When Hf₈Ir₂AgAu (I4/mmm, #139) is calculated with r2SCAN+SOC (remark: doubtful: it includes the strain energy of another functional's geometry), the mixing enthalpy with respect to P4/mmm Hf₄IrAu and P4/mmm Hf₄IrAg is -2.829 meV atom⁻¹.